First-principles data

Calculations on hexagonal La₂O₃ (-3% isotropic strain within the (112̄0) plane) with DFT-PBEsol yield a (112̄0) out-of-plane strain of 3.175 %.
With DFT-PBEsol, we obtain for Pb2HfTiO6 (space group R3m) (+0.5% biaxial strain in the (11-20) plane) a (112̄0) out-of-plane strain of -0.388 %.
Calculations on C₃Si₂ (space group R3m, No. 160) (-3% isotropic strain within the (112̄0) plane) with DFT-PBEsol yield a (112̄0) out-of-plane strain of 1.318 %.
Calculations on CdCu₂Sn (space group P6̄m2, No. 187) (+1.2% isotropic strain within the (112̄0) plane) with DFT-PBE yield a (112̄0) out-of-plane strain of -1.957 %.
Calculations on BInNSb (space group P3m1, No. 156) (+1.5% isotropic strain within the (112̄0) plane) with DFT-PBEsol yield a (112̄0) out-of-plane strain of -0.877 %.
With DFT-PBE, we obtain for AsGa₃NP (space group P3m1, No. 156) (+1.2% isotropic strain within the (112̄0) plane) a (112̄0) out-of-plane strain of -0.944 %.
With DFT-PBEsol, we obtain for MnMoN₂ (space group P6̄m2, No. 187) (-1% isotropic strain within the (112̄0) plane) a (112̄0) out-of-plane strain of 0.630 %.
With DFT-PBEsol, we obtain for shandite-type Ni3Sn2S2 (space group R-3m) (+3% biaxial strain in the (11-20) plane) a (112̄0) out-of-plane strain of -2.583 %.